monoclinic AgInSn (P2/m) by r²SCAN -> electronic density of states near the Fermi level (within about 0.4 eV) 0.348 states/eV per atom